Calculated properties

[DFT (r2SCAN)] trirutile-type MgBi2O6, substitutional rhenium impurity at the bismuth site, 1 out of 8 (remark: doubtful): substitutional energy = -3.8 eV
[hybrid DFT (HSE06)] cesium calcium manganese fluoride Cs2CaMnF6 [Fm-3m, cubic], substitutional oxygen impurity at the fluorine site, 1 out of 18: substitutional energy = 3.0 eV
[PET-OMat-S+D3(BJ) (machine-learned potential)] zinc telluride (ZnTe) [F-43m, cubic], substitutional rhodium impurity at the zinc site, 1 out of 16: substitutional energy = 2.0 eV
[DFT (r2SCAN)] rubidium iridium oxide Rb3IrO4 [I4/mmm, tetragonal], substitutional rhodium impurity at the iridium site, 1 out of 4: substitutional energy = 1.3 eV
[PET-MAD-S 1.6 (machine-learned potential)] hexagonal-diamond Ge [P63/mmc], Cl substituting for Ge, 1 in 36: substitutional energy = 1.7 eV
[MACE-MPA-0 (machine-learned potential)] Ni-Cu compound NiCu8 [I4/mmm, tetragonal], substitutional lithium impurity at the copper site (next to 10 Cu and 2 Ni), 1 out of 24: substitutional energy = -0.2 eV
[r2SCAN+SOC] Mg-Hf-Pt-Bi compound MgHfPt2Bi2 [Fdd2, orthorhombic], substitutional zirconium impurity at the hafnium site, 1 out of 4 (remark: doubtful: it includes the strain energy of another functional's geometry): substitutional energy = -0.3 eV
[r2SCAN+D3(BJ)-ATM] cesium beryllium bromide CsBeBr3 [R3m, rhombohedral], substitutional selenium impurity at the bromine site, 1 out of 27: substitutional energy = 2.6 eV
[MS1] B3 aluminum phosphide, substitutional iridium impurity at the aluminum site, 1 out of 27 (remark: doubtful: it includes the strain energy of another functional's geometry): substitutional energy = 3.3 eV
[optB88-vdW] Sr-Au compound Sr3Au2 [R-3, rhombohedral], substitutional indium impurity at the gold site, 1 out of 12 (remark: doubtful: it includes the strain energy of another functional's geometry): substitutional energy = 1.2 eV
[r2SCAN+SOC] calcium disilicide (CaSi2) [I41/amd, tetragonal], substitutional barium impurity at the calcium site, 1 out of 10 (remark: doubtful: it includes the strain energy of another functional's geometry): substitutional energy = 0.4 eV
[r2SCAN+SOC] cadmium mercury zinc selenide Cd2HgZnSe4 [Amm2, orthorhombic], substitutional aluminum impurity at the cadmium site, 1 out of 8 (remark: doubtful: it includes the strain energy of another functional's geometry): substitutional energy = 0.2 eV
[DFT (LDA)] indium gallium aluminum phosphide In2GaAl3P6 [P3m1, trigonal], substitutional lead impurity at the indium site (site 1 of 2), 1 out of 6 (remark: doubtful: it includes the strain energy of another functional's geometry): substitutional energy = 1.6 eV
[PET-OMat-S (machine-learned potential)] ZrSnSe4 [I-4], Ga substituting for Sn, 1 in 5 (remark: doubtful: it relaxed to a cell whose proportions differ from the given one's by over 8%): substitutional energy = 0.1 eV
[SevenNet-0 (machine-learned potential)] Ti-W-Co compound TiWCo4 [P-6m2, hexagonal], substitutional vanadium impurity at the titanium site, 1 out of 6: substitutional energy = 1.0 eV
[DFT (PBEsol)] tantalum manganese germanide TaMnGe [P-62m, hexagonal], substitutional zirconium impurity at the tantalum site, 1 out of 9 (remark: doubtful): substitutional energy = -1.4 eV
[SevenNet-0 (machine-learned potential)] Zr2RuPt3Si4 [P-4m2], Sc substituting for Zr, 1 in 8: substitutional energy = -0.4 eV
[PET-OMat-S (machine-learned potential)] Fe-Ni-Ga compound Fe2NiGa [I4/mmm, tetragonal], substitutional mercury impurity at the gallium site, 1 out of 9: substitutional energy = 2.0 eV
[PBEsol+D3(BJ)] InAl3B2P6 [P3m1], Pb substituting for Al (site 1 of 3), 1 in 9 (remark: doubtful: it includes the strain energy of another functional's geometry): substitutional energy = 2.6 eV
[r2SCAN+rVV10] francium chromium nitride FrCrN2 [Fd-3m, cubic], substitutional molybdenum impurity at the chromium site, 1 out of 8: substitutional energy = -0.3 eV
[SCAN+rVV10] indium aluminum phosphide InAl2P3 [P3m1, trigonal], substitutional zinc impurity at the aluminum site (site 4 of 4), 1 out of 16 (remark: doubtful: it includes the strain energy of another functional's geometry): substitutional energy = 1.5 eV
[SG4] zirconium telluride Zr5Te6 [P-3m1, trigonal], substitutional scandium impurity at the zirconium site (site 4 of 4), 1 out of 15 (remark: doubtful: it includes the strain energy of another functional's geometry): substitutional energy = -0.5 eV
[PET-OMAD-S+D3(BJ) (machine-learned potential)] Cd3ZnS2Te2 [Pmm2], I substituting for Te (next to 2 Cd and 2 Zn), 1 in 8: substitutional energy = -0.2 eV
[DFT (PBEsol)] Mn-Fe-Pt-Ni compound MnFePt3Ni3 [P-4m2, tetragonal], substitutional lithium impurity at the manganese site, 1 out of 4: substitutional energy = -0.2 eV
[DFT (r2SCAN)] beryllium cadmium sulfide BeCd3S4 [P-43m, cubic], substitutional tellurium impurity at the sulfur site, 1 out of 16: substitutional energy = 1.1 eV
[DFT (PBEsol)] RbZn2BO3Br2 [R32, rhombohedral], substitutional chlorine impurity at the bromine site, 1 out of 8: substitutional energy = -0.3 eV
[rVV10] Zr2TiSe3Te3 [Cm, monoclinic], substitutional bismuth impurity at the selenium site (next to 3 Zr), 1 out of 9: substitutional energy = 2.2 eV
[DFT (PBEsol)] barium platinum sulfide Ba6PtS5 [C2/m, monoclinic], substitutional phosphorus impurity at the sulfur site (site 3 of 3), 1 out of 15: substitutional energy = 3.4 eV
[TPSS] Sn3SeTe2 [P-3m1, trigonal], substitutional phosphorus impurity at the selenium site, 1 out of 4 (remark: doubtful: it includes the strain energy of another functional's geometry): substitutional energy = 1.1 eV
[hybrid DFT (HSE06)] CaGeO3 perovskite [Pnma], V substituting for Ge, 1 in 8: substitutional energy = -3.0 eV
[DFT (r2SCAN)] Ca-Ag-Al compound Ca2AgAl7 [P-4m2, tetragonal], substitutional copper impurity at the silver site, 1 out of 4: substitutional energy = 0.1 eV
[vdW-DF2] ordered In0.25Al0.75P [Pm, monoclinic], substitutional zinc impurity at the aluminum site (site 2 of 3), 1 out of 12 (remark: doubtful: it includes the strain energy of another functional's geometry): substitutional energy = 1.8 eV